| Crystal | Space group | measured | Theory | Result |
|---|---|---|---|---|
| trigonal InScMgCl₆ | P3̄1c, #163 | - | r2SCAN+rVV10 | ⟨V_Bader⟩(Mg) 5.5 Å3; ⟨V_Bader⟩(Sc) 9.6 Å3; ⟨V_Bader⟩(In) 31.2 Å3; ⟨V_Bader⟩(Cl) 32.5 Å3 |
| tetragonal AlInAu₂Pd₂Hf₂ | P4̄m2, #115 | - | r²SCAN | stiffness matrix element C11 214 GPa; stiffness matrix element C12 106 GPa; stiffness matrix element C13 150 GPa; stiffness matrix element C33 171 GPa; stiffness matrix element C44 55.5 GPa; stiffness matrix element C66 10.2 GPa |
| ScCoIn5 | P4/mmm | - | r²SCAN | average volume per atom 20.9 Å^3/atom |
| monoclinic VNb₂FeSe₁₀ | Pm, #6 | - | r2SCAN+rVV10 | centre of gravity of the occupied Se 4p states with respect to the Fermi energy -3.48 eV |
| trigonal Au₃CsSe₂ | P3̄m1, #164 | - | r2SCAN+rVV10 | electric field gradient V_zz at Cs 4.32 ×10²¹ V/m²; quadrupole asymmetry parameter for cesium 0.00; Cs quadrupolar coupling constant C_Q (absolute value) 0.358 MHz; highest zero-field quadrupole resonance frequency of the Cs nuclei 0.077 MHz; electric field gradient V_zz at Se 5.11 ×10²¹ V/m²; quadrupole asymmetry parameter for selenium 0.00 |
| cubic BiAgPtPd | F4̄3m, #216 | - | r²SCAN | shortest Pd–Ag bond length 2.88 Å; shortest Pd–Bi bond length 2.88 Å; shortest Pt–Ag bond length 2.88 Å |
| La4IrPd | P21/m | - | r²SCAN | La 5d PDOS at E_F (states/eV/La atom) 1.13; La 4f PDOS at E_F (states/eV/La atom) 0.11; Ir 5d PDOS at E_F (states/eV/Ir atom) 0.24; Pd 4d PDOS at E_F (states/eV/Pd atom) 0.14 |
| rhombohedral Rb₂CsSbCl₆ | R3, #146 | - | r2SCAN+rVV10 | Sb quadrupolar coupling constant C_Q (absolute value) 22.7 MHz; highest zero-field quadrupole resonance frequency of the Sb nuclei 6.80 MHz |
| monoclinic Ce₂Br₂Cl₃ | C2/m, #12 | - | r2SCAN+U | Cl 3p orbital occupancy per atom 5.4; mean energy of the filled chlorine 3p states measured from the valence band edge -5.51 eV |
| hexagonal FrAs₄O₆Br | P6/mmm, #191 | - | r2SCAN+rVV10 | m*_DOS (electrons) 0.44 m_0; conduction-band effective DOS at 300 K 7.4e+18 cm^-3; gap to the next-higher conduction band 0.15 eV; hole mass 1.2 m_0; m*_DOS,h 4.4 m_0; N_V (300 K) 2.3e+20 cm^-3 |
| orthorhombic Ge₄Te₂SeS | Fmm2, #42 | - | r2SCAN+rVV10 | theoretical density 5.52 g/cm3 |
| monoclinic C₅H₅Cl₂CuNO | P2₁/c, #14 | - | r2SCAN+rVV10 shifted to the HSE06 gap | long-wavelength refractive index 1.80; high-frequency dielectric constant ε_∞ 3.24; refractive index n (λ = 589 nm) 1.86; birefringence Δn at long wavelengths 0.209; birefringence at a wavelength of 589 nm 0.210; Abbe number 14 |
| orthorhombic HgEuRbSe₃ | Cmcm, #63 | - | r2SCAN+rVV10 | Eu 5d PDOS at E_F (states/eV/Eu atom) 0.039; Eu 4f PDOS at E_F (states/eV/Eu atom) 1.77; Hg 5d PDOS at E_F (states/eV/Hg atom) 0.031; Se 4p PDOS at E_F (states/eV/Se atom) 0.35 |
| tetragonal In₅CuTe₈ | P4̄2m, #111 | - | r2SCAN+rVV10 | shear modulus 16.1 GPa; modulus of elasticity in tension 41.3 GPa; transverse contraction ratio 0.28; theoretical density 5.76 g/cm3; B 30.9 GPa; universal elastic anisotropy index 0.92 |
| monoclinic Pd₂Se | C2/c, #15 | - | r²SCAN | stiffness matrix element C46 -12.3 GPa |
| rhombohedral Ga₄ZnPt₂ | R3̄m, #166 | - | r²SCAN | ħω_p 6.32 eV; RMS Fermi velocity 7.90 ×10⁵ m/s; figure of merit ρ_0λ 10.8 ×10⁻¹⁶ Ω m²; ħω_p,min 4.12 eV; Drude plasma energy (maximum over directions) 7.17 eV; ρ_0λ along the best axis 8.69 ×10⁻¹⁶ Ω m² |
| tetragonal ZnCu₄Y₂Ge₃ | P4̄m2, #115 | - | r²SCAN | interband ε_2 at 3 eV 12; interband ε_2 at 5 eV 8.3 |
| tetragonal Pd₅PaLi₂ | I4/mmm, #139 | - | r²SCAN | mean atoms-in-molecules (AIM) charge on Li 0.85 e; mean atoms-in-molecules (AIM) charge on Pa 1.73 e; mean atoms-in-molecules (AIM) charge on Pd -0.68 e |
| Ba3Te2F2 | C2/m | - | r2SCAN+rVV10 | stiffness matrix element C46 0.7 GPa |
| tetragonal ZrHoSb | I4/mmm, #139 | - | r2SCAN+rVV10 | enthalpy of formation -0.94 eV/atom |
| monoclinic CuPdBa₂ | P2₁/m, #11 | - | r²SCAN | energy width ΔE of the hyperbolic window 0.00 eV; average interband dielectric loss factor ε″ over the 800–2500 nm band 15 |
| trigonal V₂ScSr₃O₉ | P3̄m1, #164 | - | r2SCAN+U | reflectance at 450 nm 25 %; reflectance at 550 nm 20 %; reflectance at 633 nm 16 %; reflectance at 650 nm 16 % |
| triclinic V₂CaK₂O₇ | P1̄, #2 | - | r²SCAN | electric field gradient V_zz at Ca -1.97 ×10²¹ V/m²; quadrupole asymmetry parameter for calcium 0.26; Ca quadrupolar coupling constant C_Q (absolute value) 1.95 MHz; highest zero-field quadrupole resonance frequency of the Ca nuclei 0.414 MHz |
| tetragonal Ru₅ZrSc₂B₂ | P4/mbm, #127 | - | r²SCAN | shortest Ru–B bond length 2.20 Å; shortest Zr–Ru bond length 2.69 Å; shortest Sc–B bond length 2.75 Å |
| beta-MoSi2 | P6222 | density 6.29 g/cm³ (C40, hexagonal, X-ray) | r²SCAN | formation energy relative to the convex hull 30 meV per atom; cohesive energy per atom 5.43 eV/atom; theoretical density 6.33 g/cm3 |
| monoclinic C₇H₄O₂SZn | C2/c, #15 | - | r2SCAN+rVV10 | m*_DOS,h 5.4 m_0; N_V (300 K) 3.2e+20 cm^-3; energy separation between the two highest valence bands 0.00 eV |
| hexagonal Ba₄OBr₆ | P6₃mc, #186 | - | r2SCAN+rVV10 | electron effective mass m* 0.57 m_0 |
| tetragonal InCu₄Pd₅ | P4/mmm, #123 | - | r²SCAN | Pd 4d PDOS at E_F (states/eV/Pd atom) 0.19; Cu 3d PDOS at E_F (states/eV/Cu atom) 0.14; In 5s PDOS at E_F (states/eV/In atom) 0.042; In 5p PDOS at E_F (states/eV/In atom) 0.27 |
| monoclinic In₂Ni₄Y₂La | C2/m, #12 | - | r²SCAN | electric field gradient V_zz at In 15.4 ×10²¹ V/m²; quadrupole asymmetry parameter for indium 0.11; In quadrupolar coupling constant C_Q (absolute value) 287 MHz; highest zero-field quadrupole resonance frequency of the In nuclei 47.7 MHz |
| monoclinic Ti₄PuCa₃O₁₂ | Pm, #6 | - | r2SCAN+U | net magnetization 0.20 μB per atom |
| monoclinic In₄AgCo₂Ti₄ | P2/m, #10 | - | r²SCAN | shortest Ti–Co bond length 2.43 Å; shortest Co–In bond length 2.75 Å; shortest Ag–In bond length 2.77 Å |
| BaVSbO6 | P-31c | - | r²SCAN | V quadrupolar coupling constant C_Q (absolute value) 0.715 MHz; highest zero-field quadrupole resonance frequency of the V nuclei 0.153 MHz; electric field gradient V_zz at Sb 0.83 ×10²¹ V/m²; quadrupole asymmetry parameter for antimony 0.00; Sb quadrupolar coupling constant C_Q (absolute value) 10.9 MHz; highest zero-field quadrupole resonance frequency of the Sb nuclei 3.26 MHz |